Simulation summary

Calculations on Bi substituting for Ge (4-fold site) in titanite-type CaGe2O5 (space group C2/c) (1 in 8) with SOGGA11 (remark: doubtful: the moment doesn't fit the electron count, so bands are partly filled on this k-mesh) yield a M_tot per cell of 0.781 μ_B and a maximum local spin moment of 0.134 μ_B.